DFT results

crystal, space group, system, method, remark, result
TaW2Ti4Cu2, "C2/m, #12", -, DFT-r2SCAN, -, density of electronic states g(E) within roughly 0.2 eV on either side of the Fermi level 0.962 states/eV per atom
CuSbAs2, "I-42d, #122", -1.5% biaxial strain in the (001) plane, DFT-r2SCAN, -, density of electronic states g(E) within roughly 0.2 eV on either side of the Fermi level 0.099 states/eV per atom; strain energy 3.384 meV per atom; average in-plane stress (tensile positive) -1.476 GPa
CaAuBi, "P63mc, #186", -, optB86b-vdW, -, density of electronic states g(E) within roughly 0.2 eV on either side of the Fermi level 0.172 states/eV per atom
Zn3Ge, "P63/mmc, #194", -, DFT-r2SCAN, -, density of electronic states g(E) within roughly 0.2 eV on either side of the Fermi level 0.314 states/eV per atom
MgSi12, -, atomically thin sheet, DFT-r2SCAN, doubtful, density of electronic states g(E) within roughly 0.2 eV on either side of the Fermi level 0.256 states/eV per atom
RhAl2, Fm-3m, -, DFT-HSE06, -, density of electronic states g(E) within roughly 0.2 eV on either side of the Fermi level 0.393 states/eV per atom; average band velocity magnitude at EF 9.926 10⁵ m/s
VNiGe, "P-6m2, #187", -, DFT (LDA), -, density of electronic states g(E) within roughly 0.2 eV on either side of the Fermi level 1.061 states/eV per atom; average band velocity magnitude at EF 1.826 10⁵ m/s
VTaSi, "I4/mmm, #139", -, DFT-PBEsol, -, density of electronic states g(E) within roughly 0.2 eV on either side of the Fermi level 0.846 states/eV per atom